Computed values

With r²SCAN+rVV10, we obtain for amorphous C53Si31O10H6 at 2.655 g/cm³ (remark: a learned potential made the glass) a harmonic lattice specific heat C_V at 500 K of 1.08 J g⁻¹ K⁻¹ and a harmonic lattice specific heat C_V at 600 K of 1.17 J g⁻¹ K⁻¹. With r²SCAN+rVV10, we obtain for Ge₃PSe₂S₄ glass (remark: a learned potential made the glass) a harmonic lattice specific heat C_V at 100 K of 0.255 J g⁻¹ K⁻¹, a harmonic lattice specific heat C_V at 150 K of 0.329 J g⁻¹ K⁻¹, a harmonic lattice specific heat C_V at 200 K of 0.374 J g⁻¹ K⁻¹, a harmonic lattice specific heat C_V at 250 K of 0.401 J g⁻¹ K⁻¹, a harmonic lattice specific heat C_V at 300 K of 0.418 J g⁻¹ K⁻¹ and a harmonic lattice specific heat C_V at 400 K of 0.438 J g⁻¹ K⁻¹.